Task: estimate the r2SCAN result for Mo3N6V2 in P6_3/mcm (remark: the magnetic order is undecided).
Answer: largest site-resolved magnetic moment 1.41 Bohr magnetons and volume magnetization μ0M 0.00 T

Task: estimate the r2SCAN result for Ir3Mn5Pd4 in P4/mmm.
Answer: magnetic moment per atom 0.36 μB per atom

Task: estimate the G0W0@HSE06 result for CuO4Y2 in Cmce.
Answer: smallest same-spin direct gap from G0W0 on top of HSE06 4.23 eV, spin splitting of the conduction band edge (HSE06+G0W0) 0.00 eV, G₀W₀(HSE06) fundamental gap 3.64 eV and valence band edge spin splitting (HSE06+G0W0) 0.00 eV

Task: estimate the r2SCAN result for the (111) CoNa2NiO4 surface in P2/m.
Answer: surface energy per unit area 0.81 J/m^2

Q: What does r2SCAN give for CaO4RbV in P2_1/m?
A: The ΔHf is -2.82 eV per atom.

Q: What does isotropic Eliashberg theory in PBEsol give for FeRuSi in Pnma?
A: The Tc (isotropic Migdal–Eliashberg) is 0.0 K.

Q: What does r2SCAN give for AsNiSb in Cc?
A: The bulk elastic modulus is 72 GPa.

Task: estimate the r²SCAN+rVV10 result for SnGeSiS6 in P21/c.
Answer: magnetic moment per atom 0.00 μB per atom

Q: What does BEEF-vdW give for Zr4W4Re5 in C2/m (compare: mixture)?
A: The E_f (BEEF-vdW) is -0.229 eV per atom, the σ(ΔEf) over the BEEF-vdW ensemble is 0.041 eV per atom, the ensemble uncertainty of the reaction energy for formation from the competing phases is 12 meV atom⁻¹ and the fraction of ensemble samples in which its formation from the competing phases is energetically favourable is 0.00 %.

Q: What does r²SCAN+DMFT at 600 K with a fixed double counting give for LaMn2Si2 in I4/mmm (double counting: fixed, kelvin: 600)?
A: The proportion of states on the magnetic ions at the poorer edge of the DMFT band gap, defined as 0 if the gap is absent or set by a broad band is 0.00 %.

Task: estimate the r2SCAN result for Ba3CS in P-1.
Answer: ΔHf -1.00 eV per atom

Q: What does r²SCAN+U give for Fe4O7Sr in P-31m?
A: The ΔHf is -1.82 eV per atom.

Task: estimate the r2SCAN result for Al2BeP4Si in I-4.
Answer: bulk elastic modulus 94 GPa

Q: What does r2SCAN give for CaMgO2 in Pmmn?
A: The mass density is 3.46 g/cm³, the energy relative to the most stable decomposition products is 95 meV atom⁻¹ and the cohesive energy Ec is 5.37 eV per atom.

Task: estimate the r2SCAN result for rhodium orthovanadate in I4_1md.
Answer: mass density 5.96 g/cm³, energy relative to the most stable decomposition products 24 meV atom⁻¹ and cohesive energy Ec 5.41 eV per atom

Task: estimate the r2SCAN result for CaGe2Mg in Pnma.
Answer: V/N 22.4 A^3/atom

Q: What does r2SCAN give for CsNa2YBi2 in P-3m1?
A: The ΔHf is -0.63 eV per atom.

Task: estimate the r2SCAN result for Ga3OsU2 in P6_3/mmc.
Answer: V/N 18.6 A^3/atom

Task: estimate the r2SCAN result for Fe13Mn3 in Amm2.
Answer: magnetic moment per atom 2.29 μB per atom

Task: estimate the PBEsol+DMFT at 600 K with a fixed double counting, paramagnetic result for Al2Fe4GeSi in P1 (double counting: fixed, bands: pbesol, kelvin: 600).
Answer: energy gap from paramagnetic DMFT 0.0 eV, DMFT mass renormalization 2.00, Sommerfeld parameter γ per f.u. in dynamical mean-field theory (DMFT) 61.6 mJ/(mol K²), maximum single-axis long-lived local moment of the paramagnetic phase from DMFT 0.83 Bohr magnetons and maximum instantaneous local moment along a single axis (DMFT) 1.85 Bohr magnetons

Task: estimate the r2SCAN result for BaSr3Fe6O12Te2 in C2/m.
Answer: mass density 4.09 g/cm³, energy relative to the most stable decomposition products 22 meV atom⁻¹ and cohesive energy Ec 5.13 eV per atom

Task: estimate the r2SCAN result for BPdSc in Pmmm.
Answer: V/N 13.4 A^3/atom

Task: estimate the r²SCAN+U+rVV10 result for ZnFeOCl3 in Pmmn.
Answer: largest site-resolved magnetic moment 3.86 Bohr magnetons, volume magnetization μ0M 0.00 T and energy by which FM order is favored over the best competing order -132 meV per magnetic atom

Task: estimate the r²SCAN+rVV10 result for cobalt monoselenide in P-3m1.
Answer: mass density 5.54 g/cm³ and cohesive energy Ec 4.05 eV per atom
Measurements on CoSe (P63/mmc) find a density of 7.65 g/cm³ (288 to 298 K) and a cohesive energy of 721 kJ/mol (heats of formation).

Task: estimate the r²SCAN+rVV10 result for S5TaY2 in P2_1/m.
Answer: ΔHf -1.89 eV per atom

Task: estimate the r²SCAN+U+rVV10 result for iron sesquioxide in C2/m.
Answer: largest site-resolved magnetic moment 3.91 Bohr magnetons, volume magnetization μ0M 0.00 T and energy by which FM order is favored over the best competing order -284 meV per magnetic atom
In experiments on Fe2O3 (maghemite (γ)), the saturation magnetisation is 0.528 T. In experiments on Fe2O3 (α, corundum, R-3c), the ordered moment is 5 μB (for Fe, approximate, neutron diffraction).

Task: estimate the r²SCAN+DMFT at 600 K with a fixed double counting, paramagnetic result for Fe2PdSb6 in P21 (double counting: fixed, bands: r2scan, kelvin: 600).
Answer: energy gap from paramagnetic DMFT 0.0 eV, maximum single-axis long-lived local moment of the paramagnetic phase from DMFT 0.63 Bohr magnetons and maximum instantaneous local moment along a single axis (DMFT) 1.73 Bohr magnetons

Q: What does r²SCAN+rVV10 give for GaMoO7Ta in P2_1/c (spin polarisation off)?
A: The ΔHf is -2.45 eV per atom.

Q: What does r²SCAN+U give for IrO6SiTi in P4_2nm?
A: The ΔHf is -2.36 eV per atom.

Task: estimate the PBEsol result for Al2Fe6NbSc3 in Cm.
Answer: V/N 13.8 A^3/atom

Q: What does r²SCAN+rVV10 give for B3C2N3 in R-3c?
A: The magnetic moment per atom is 0.00 μB per atom.

Task: estimate the r2SCAN result for Ge3Rh3Ta in P1.
Answer: ΔHf -0.51 eV per atom